Computed values

[r2SCAN+rVV10//rev-vdW-DF2] the reaction SiCl2CH3* → SiClCH3* + Cl* on Si-terminated hexagonal MoSi2(10-11) (remark: not checked against measurements): reaction energy (each species adsorbed separately) = -0.78 eV
[optB88-vdW//r2SCAN+rVV10] clean Ru(0001) surface, reaction RuCpEt(CO)2 → Ru(C5H5)Et(CO)* + CO* (RuCpEt(CO)2 = dicarbonyl(cyclopentadienyl)(ethyl)ruthenium) at a full inhibitor layer of acetylacetone (enol) (bound by Hacac → C5H7O2* + ½ H2; 2.5 per nm²), less one molecule per cell,, surface cell area 1.57 nm² (remark: not checked against measurements): reaction energy (from the separated reactants to the adsorbed products) = -1.08 eV
[rev-vdW-DF2//r2SCAN+rVV10] clean W(110) surface, reaction MoF6 → MoF4* + F* + F* (in which further bonds part too), surface cell area 1.13 nm² (remark: not checked against measurements; other bonds change too): reaction energy (from the separated reactants to the adsorbed products, with the surface annealed) = -4.99 eV
[r2SCAN+rVV10//rev-vdW-DF2] reaction AlH(dmap)* → Al(dmap)* + H* on Cu(111), dmap: 1-dimethylamino-2-propoxide (remark: this method puts whole depositions too far uphill): reaction energy (each species adsorbed separately) = -0.15 eV
[rev-vdW-DF2 on r2SCAN+rVV10 geometries] Si₄₄N₆₂H₂₆ supercell representing amorphous SiN:H with 20 at% H, reaction Si-N + H2S → Si-SH + H-N of one molecule with one Si-N bond, representative scissile bond of 1.75 Å, attacked Si center 4-fold coordinated by N, departing N 3-fold by Si, angled 112° and 124° from that bond (remark: the same calculation in r2SCAN+rVV10 missed its lab check on reaction energies; the glass is a bond-switching model; other bonds change too; the attacked bond doesn't fully break): reaction energy (from the free gas and the empty glass, negative if favourable) = 5.14 eV
[rev-vdW-DF2//r2SCAN+rVV10] Si(110) with a monolayer of H (one on each outermost Si atom), etch step (*Si)SiF3 + HF(g) + NH3(g) → *SiH + NH3(g) + SiF4(g) (HF breaking the last Si-Si back bond, with NH3 as the proton's relay; once the site has reacted with 2 HF), cell area 1.25 nm² (remark: not checked against measurements; may include the relief of strain in an etched pit): reaction energy (from the separated reactants to the separated products) = -2.44 eV, reaction energy (from the separated reactants to the adsorbed products, before desorption) = -2.82 eV, desorption energy of both gaseous products = 0.38 eV
[RPBE//r2SCAN+rVV10] fluorinated β-Ga₂O₃ (010) surface with an F coverage of 11.6 nm⁻², ligand transfer F* + CCl4 → Cl* + CFCl3, which hands Cl to a top Ga atom (originally bonded to 3 F and 2 O), 1.37 nm² supercell (remark: not checked against measurements; the ligand ends on another atom; the surface is metastable, as it has a lower form): reaction energy (from the separated reactants to the separated products) = -0.42 eV
[rev-vdW-DF2] reaction MoHCp(CO)3* → MoH(cyclo[CCHCHCHCH])(CO)3* + H* on Mo(110) (remark: this method puts whole depositions too far uphill): reaction energy (each species adsorbed separately) = -0.04 eV
[rev-vdW-DF2] surface reaction Ir(CH₂CHCH₂)₃(ads) + O(ads) → Ir(CH₂CHCH₂)₂(ads) + CH₂CH(CH₂)O(ads) on Ir(211) (remark: this method puts whole depositions too far uphill): reaction energy (each species adsorbed separately) = 0.02 eV
[rev-vdW-DF2] surface reaction AlHCl₂* → AlCl₂* + H* on the Al-terminated γ-TiAl(110) surface (remark: this method puts whole depositions too far uphill): reaction energy (each species adsorbed separately) = -0.45 eV
[RPBE//rev-vdW-DF2] elementary step SiHCl₂* + * → SiCl₂* + H* on Mo₃Si(110) with Si termination (remark: not checked against measurements): reaction energy (each species adsorbed separately) = 0.36 eV
[ωB97M-V//r2SCAN+rVV10] methylated a-SiO₂ (SiOCH model) with 2.8 Si-CH₃ and 1.4 OH per nm², reaction benzotriazole → C6H4N3* + H* (by N-H scission, opening one of the surface's Si-O bonds), surface cell area 1.45 nm² (remark: not checked against measurements; one patch of a glass that a learned potential made; the slab may have a lower form): reaction energy (from the separated reactants to the adsorbed products) = 0.76 eV
[RPBE//rev-vdW-DF2] surface reaction SiI₃N(C(CH₃)(NCH(CH₃)₂))(CH(CH₃)₂)(ads) → iPr-amd(ads) + SiI₃(ads) on NiSi₂(111) with Si termination, iPr-amd: N,N'-diisopropylacetamidinate (remark: not checked against measurements; a lower, chelated state may have been missed): reaction energy (each species adsorbed separately) = -1.08 eV
[ωB97M-V//r2SCAN+rVV10] hydroxylated m-ZrO₂(1̄11) with 4.5 bridging OH/nm², reaction O-H* + Ru(EtCp)2 → O-Ru(EtCp)* + EtCpH (Ru(EtCp)2 = bis(ethylcyclopentadienyl)ruthenium) at a full inhibitor layer of butanal (bound by butanal + H* → C4H9O*; 3.0 per nm²), less one molecule per cell,, surface cell area 1.33 nm² (remark: not checked against measurements; the separated products may be too high): reaction energy (from the separated reactants to the separated products) = 1.71 eV
[rev-vdW-DF2] the reaction HBr* → Br* + H* on Al/Sc-terminated Al3Sc(111) (remark: not checked against measurements): reaction energy (each species adsorbed separately) = -1.89 eV
[rev-vdW-DF2//r2SCAN+rVV10] a-Al₂O₃ slab with 7.2 surface OH per nm², reaction O-[C3H9Si]* + MoOF4 → O-MoOF3* + [C3H9Si]F at a full inhibitor layer of (dimethylamino)trimethylsilane (bound by SiMe3(NMe2) + H* → SiC3H9* + C2H7N; 2.7 per nm²), less one molecule per cell,, surface cell area 1.11 nm² (remark: not checked against measurements; one patch of a glass that a learned potential made; the slab has a lower form): reaction energy (from the separated reactants to the adsorbed products) = -1.48 eV, reaction energy (from the separated reactants to the separated products) = -0.84 eV
[r2SCAN+rVV10//rev-vdW-DF2] cleavage of adsorbed COH into adsorbed CO and one H adatom on the Si-terminated (021) face of TiSi₂ in the C49 structure (lattice constants ordered a < c < b) (remark: not checked against measurements): reaction energy (each species adsorbed separately) = -0.62 eV
[rev-vdW-DF2] formation of CH₂NCH* and H* from CH₂NCH₂* on the Mo/N-terminated β-Mo₂N(001) slab (remark: not checked against measurements; the program warned about an electronic state): reaction energy (each species adsorbed separately) = -0.16 eV
[rev-vdW-DF2//r2SCAN+rVV10] clean (100) surface of TiN, reaction HfCl4 → HfCl3* + Cl* at a full inhibitor layer of aniline (bound by aniline → C6H6N* + ½ H2; 4.5 per nm²), less one molecule per cell,, surface cell area 1.78 nm² (remark: not checked against measurements): reaction energy (from the separated reactants to the adsorbed products) = -2.36 eV
[ωB97M-V//r2SCAN+rVV10] pristine rutile TiO₂(110), etch step *OH + *OH → *O + H2O(g) (H2O forming from OH and a neighbouring OH; once the site has reacted with 2 HBr), 1.15 nm² supercell (remark: not checked against measurements; sensitive to the slab's thickness; the initial surface may have a lower form): reaction energy (to the separated products) = 2.37 eV, reaction energy (to the adsorbed products, before desorption) = 0.59 eV
[optB88-vdW//rev-vdW-DF2] dissociation of adsorbed CH₂NH into CH₂N* and H* on Si-terminated t-WSi₂(112) (tetragonal) (remark: not checked against measurements): reaction energy (each species adsorbed separately) = -0.33 eV
[rev-vdW-DF2] elementary step CH₂OH* + * → HCHO* + H* on CoSi₂(111) with Si termination (remark: not checked against measurements): reaction energy (each species adsorbed separately) = -0.39 eV
[RPBE//rev-vdW-DF2] Si₂H₆* → SiH₃SiH₂* + H* on Rh(111) precovered with 4.0 Cl/nm², supercell area of 1.01 nm² (remark: not checked against measurements; it may split as it lands; a bond is so stretched that an adsorbate may be little more than its pieces; an adsorbed state may be short-lived): reaction energy (each species adsorbed separately) = -2.58 eV
[rev-vdW-DF2//r2SCAN+rVV10] amorphous HfO2 with 6.7 OH per nm², reaction O-H* + HfCp2Me2 → O-Hf(C5H5)2Me* + CH4 (HfCp2Me2 = bis(cyclopentadienyl)dimethylhafnium) at a full inhibitor layer of acetylacetone (enol) (bound by Hacac + OH* → C5H7O2* + H2O; 3.3 per nm²), less one molecule per cell,, 1.19 nm² cell (remark: not checked against measurements; one patch of a glass that a learned potential made; the separated products may be too high): reaction energy (from the separated reactants to the separated products) = 0.12 eV